Simulation summary

crystal & symmetry & system & method & remark & highest Γ-point phonon frequency [cm^-1] \\
\hline
ordered CuTe$_{0.5}$S$_{0.5}$ & Cmc2$_{1}$ & lattice fixed to that of Ag$_{2}$TeS & r2SCAN & doubtful: a control may not isolate what it is meant to, or may not be quite as described; without LO-TO splitting & 292 \\
TiIrCu & Cmcm & lattice fixed to that of ZrIrCu & HSE06 & without LO-TO splitting & 227 \\
Bi2OS2 & P4/nmm & +6.75% shear strain between [001] and [100] & HSE06+D3 & without LO-TO splitting & 499 \\
La$_{2}$ZnAl$_{3}$ & R$\bar{3}$m & - & PBEsol & without LO-TO splitting & 331 \\